{"formula": "LiZn5", "sg": "P-62m", "xc": "PBE", "remark": "doubtful: the cell and its end members may not have kept one structure", "ΔH_mix from the P63/mmc end members Li and Zn [meV/atom]": -120.1}
{"formula": "ZnCr2O4 (zinc chromite)", "sg": "I41/amd", "case": "indium substituting for zinc, 1 in 4", "xc": "PBEsol", "remark": "doubtful", "net spin magnetization integrated over the cell [Bohr magnetons]": 0.002, "max. atomic spin moment m_s [Bohr magnetons]": 2.755}
{"formula": "ordered Ge0.375Si0.625", "sg": "R3m", "case": "arsenic substituting for germanium (site 3 of 3), 1 in 12", "xc": "PBEsol", "lattice parameter a [angstrom]": 3.913, "lattice parameter c [angstrom]": 38.07, "mean dopant-site bond length (CN = 4) [angstrom]": 2.440, "ΔV/V (per-atom volumes) [%]": -0.314}
{"formula": "InGaSe2", "sg": "R3m", "case": "sheet, 3 layers", "xc": "r2SCAN+D3(BJ)", "remark": "doubtful", "CBM depth below vacuum [eV]": 4.9}